Within r2SCAN, PdZrO₃ (P4/mmm) is found to have a volume per atom of 15 A^3/atom.

Within r2SCAN, Y₅C (C2/m) is found to have a volume per atom of 29 A^3/atom.

Within r2SCAN, Fe₃Bi (P6₃/mmc) is found to have a volume per atom of 16 A^3/atom.

Within r2SCAN, SrSc2IrO6 (Pc) is found to have a volume per atom of 12 A^3/atom.

Ga₅TiO₄ (P6₃/mmc) was studied in r2SCAN, where its volume per atom equals 13 A^3/atom.

Within r2SCAN+rVV10, PtHf₂S₅ (P6₃/mmc) is found to have a volume per atom of 23 A^3/atom.

V₂OCl₄ (Pnna) was studied in r2SCAN+U+rVV10, where its volume per atom equals 21 A^3/atom.

Within r2SCAN, Ti₄VGa (P2₁/m) is found to have a volume per atom of 16 A^3/atom.

NiTi2Te5 (C2/m) was studied in r2SCAN+rVV10, where its volume per atom equals 25 A^3/atom.

Au₂Ir₂Te₅ (P2₁/m) was studied in r2SCAN+rVV10, where its volume per atom equals 24 A^3/atom.

Within r2SCAN, Ni₂Pd₆Ag (I4/mmm) is found to have a volume per atom of 14 A^3/atom.

K₃TiMn₂Sb₃Te (Cm) was studied in r2SCAN+rVV10, where its volume per atom equals 35 A^3/atom.